formula; symmetry; system; theory; remark; result
Mg2BaAs2O8; R-3, #148; -; PET-OMat-S+D3(BJ) (machine-learned potential); -; "lowest optical phonon at the zone centre (negative if imaginary) 76.67 cm⁻¹; mean lattice thermal conductivity at 300 K 2.697 W/(m K); lattice thermal conductivity across the c axis at 300 K 3.362 W/(m K); lattice thermal conductivity along the c axis at 300 K 1.366 W/(m K); mean lattice thermal conductivity at 300 K with a single isotope of each element 2.714 W/(m K)"
Al4CoRh2; R-3m, #166; -; DFT-HSE06; -; lowest optical phonon at the zone centre (negative if imaginary) 110.1 cm⁻¹
alpha-IrV; Cmmm, #65; -; DFT (LDA); -; lowest optical phonon at the zone centre (negative if imaginary) 126.0 cm⁻¹
GaCuLaSr; F-43m, #216; -; DFT-PBEsol; -; "lowest optical phonon at the zone centre (negative if imaginary) 69.41 cm⁻¹; electron-phonon coupling constant λ 0.641; electrons' mean free path at 300 K 3.756 nm"
GaRhSr; P4/nmm, #129; -1.5% biaxial strain in the (001) plane; DFT-r2SCAN; -; lowest optical phonon at the zone centre (negative if imaginary) 92.66 cm⁻¹
ZnPt2Sc3; P4/mmm, #123; -; PET-OMat-S (machine-learned potential); -; lowest optical phonon at the zone centre (negative if imaginary) 65.84 cm⁻¹
GaSc2N3; C2/m, #12; -; DFT-r2SCAN; -; lowest optical phonon at the zone centre (negative if imaginary) -41.17 cm⁻¹
Ca2Rh3As; R-3m; +1% biaxial strain in the (0001) plane, other dimensions held; PET-OMAD-S (machine-learned potential); -; lowest optical phonon at the zone centre (negative if imaginary) 92.32 cm⁻¹
Zn4Be4S7Se; P3m1, #156; -; DFT-PBEsol; -; "lowest optical phonon at the zone centre (negative if imaginary) 40.09 cm⁻¹; mean electronic relative permittivity 5.806; long-wavelength refractive index (mean over directions) 2.409; birefringence (extraordinary less ordinary index) 0.049"
ZrHf2S4Te2; P3m1, #156; at 2 GPa; rVV10; -; lowest optical phonon at the zone centre (negative if imaginary) 23.86 cm⁻¹
AuRaSeF; P4/nmm, #129; -1.5% biaxial strain in the (110) plane; DFT-r2SCAN; -; lowest optical phonon at the zone centre (negative if imaginary) -68.05 cm⁻¹
rock-salt cadmium(II) oxide; -; +0.8% biaxial strain in the (001) plane; DFT-PBEsol; -; lowest optical phonon at the zone centre (negative if imaginary) 235.9 cm⁻¹
PdMoNb2; P4/mmm, #123; -; PET-MAD-S 1.6 (machine-learned potential); -; lowest optical phonon at the zone centre (negative if imaginary) 119.2 cm⁻¹
Al2PdCuTa2; C2/m, #12; -; EAM (force field); doubtful: it relaxed to a cell whose proportions differ from the given one's by over 8%; lowest optical phonon at the zone centre (negative if imaginary) -61.62 cm⁻¹
InGa2AlAs4; Pmm2; +0.8% biaxial strain in the (100) plane; DFT-r2SCAN; -; lowest optical phonon at the zone centre (negative if imaginary) 57.27 cm⁻¹
HfGe2; Fddd; -; DFT-PBEsol; -; lowest optical phonon at the zone centre (negative if imaginary) 91.68 cm⁻¹